PBEsol+D3 gives GaBNP in P-6m2 (+2.4% uniaxial strain along [11-20], other dimensions held) a strain energy of 10.86 meV/atom and an applied uniaxial stress (σ > 0 for tension) of 9.966 GPa.

DFT (PBE) predicts that indium gallium nitride (InGa<sub>2</sub>N<sub>3</sub>) in P3m1, no. 156 has a ΔH<sub>f</sub> of -0.18 eV atom⁻¹.

rev-vdW-DF2 predicts that gallium antimonide (GaSb) in Pa-3, no. 205 has a V/N of 26.8 A^3/atom.

HSE06 hybrid DFT gives Cd5 Se2 Te3 in I-4m2, no. 119 (at p = 2 GPa) a calculated band gap of 1.39 eV. In the lab, CdSe0.4Te0.6 (alloy) at ambient pressure shows a band gap of 1.32 eV (minimum of gap versus composition).

GW (G0W0 from LDA) predicts that hafnium zirconium oxide (HfZrO<sub>4</sub>) in P-4m2, no. 115 (biaxial ε<sub>∥</sub> = +0.8%, (001) plane) has a calculated band gap of 5.88 eV.

Tersoff (force field) gives a freestanding sheet of B1 N1 (uniaxial Δa/a<sub>0</sub> = +2.4% at fixed transverse dimensions, with a the shortest lattice vector) (remark: without LO-TO splitting) a maximum zone-center phonon frequency (no LO-TO splitting) of 1618 1/cm.

rVV10 predicts that C in R-3m, no. 166 (-1% strain applied along the [11-20] axis) has a c of 20.61 angstrom, a mass per unit volume of 2.216 g cm⁻³, an average nearest-neighbour interatomic distance of 1.417 angstrom, a shortest C–X distance (X in the first shell) of 1.417 angstrom, a longest C–neighbour distance in the first coordination sphere of 1.426 angstrom and an average strain perpendicular to the loading direction of 0.069 %. Experimentally, unstrained C (phase not stated) has a density of 2250 kg/m³ (293 K, not diamond).

PET-OMAD-S+D3(BJ) (machine-learned potential) predicts that H1 Se1 Y1 in P-6m2, no. 187 (+1.2% strain applied along the [11-20] axis) has a strain energy of 1.189 meV/atom and an applied uniaxial stress (σ > 0 for tension) of 2.069 GPa.

DFT (PBE) predicts that rutile SnO<sub>2</sub> in P4<sub>2</sub>/mnm, no. 136 has a calculated band gap of 0.64 eV. In the lab, it shows a band gap of 3.62 eV (rutile, 298 K).

DFT (PBEsol) predicts that WMo3 in R-3m has a resistivity–mean free path product in the basal plane of 6.576 10⁻¹⁶ Ω m² and a ρ × λ parallel to the c axis of 6.513 10⁻¹⁶ Ω m².

DFT (PBEsol) predicts that magnesium lead tin oxide (MgPbSn<sub>2</sub>O<sub>6</sub>) in P4/mmm, no. 123 has a ΔH<sub>f</sub> of -1.52 eV atom⁻¹.

DFT (PBEsol) predicts that D022 MoAl<sub>3</sub> has an elastic stiffness coefficient c<sub>44</sub> of 96.44 GPa.

MACE-MPA-0 (machine-learned potential) predicts that CdZn3O4 in Cm has a lowest optical-branch frequency at the BZ center (negative for an imaginary mode) of 63.03 1/cm.

PET-OMat-S (machine-learned potential) gives tungsten platinum palladium silicide (WPtPd<sub>2</sub>Si<sub>4</sub>) in Pm, no. 6 a V/N of 15.1 A^3/atom.

DFT (PBE) gives CuInC2O6 in R-3 an a of 4.856 angstrom, a c of 16.07 angstrom, a mass per unit volume of 4.528 g cm⁻³ and an average nearest-neighbour interatomic distance of 1.490 angstrom.

DFT (PBE) gives C15 MgZn<sub>2</sub> in Fd-3m, no. 227 (biaxial ε<sub>∥</sub> = -2%, (001) plane) a density of states within about 0.2 eV of the Fermi energy of 0.235 states/eV per atom and an average in-plane stress (tensile positive) of -2.994 GPa.